Formula; System; Method; Remark; Segregation energy relative to the most stable bulk Mo site (negative = bound) [eV]
interstitial C at the asymmetric 33.6° grain boundary (-2 -13 5)/(-3 -3 2) (Σ33) in bcc Mo; site ranked 8 of 76 from the most stable by a learned potential, 0.72 solute atoms per nm²; r2SCAN; not checked against measurements; -1.76